Simulation summary

## Cs3AuPb4 in Pmmn, (100) surface
r2SCAN results
surface energy σ: 0.22 J m-2

## PdP2 in C2/c, (100) surface
r2SCAN results
surface energy σ: 1.13 J m-2

## SnHgCs$_2$Se$_4$ in I-42m, tetragonal, (110) facet
r2SCAN results
surface energy σ: 0.16 J m-2

## Mn2CoGe in Imm2, (010) surface
r2SCAN results
surface energy σ: 1.53 J m-2

## HI$_3$ in P-1, triclinic, (011) facet
r2SCAN+rVV10 results
surface energy σ: 0.17 J m-2

## InVTi$_2$ in Fm-3m, cubic, (110) facet
r2SCAN results
surface energy σ: 1.67 J m-2

## CaLaCrTiO6 in Pc, (10-1) surface
r2SCAN+U results
surface energy σ: 1.51 J m-2

## AlCuTeSe in I2$_1$2$_1$2$_1$, orthorhombic, (011) facet
r2SCAN+rVV10 results
surface energy σ: 0.51 J m-2